Calculated properties

[RPBE at r2SCAN's lattice] hexagonal La2O3 (P-3m1), Al on La's site next to interstitial H, charge -1, Cs symmetry: average distance between the defect H and its 3 neighbouring La atoms in a supercell of 70 lattice sites sampled at a single k-point = 2.530 Å, average distance between the defect Al and its 4 neighbouring O atoms in a supercell of 70 lattice sites sampled at a single k-point = 1.806 Å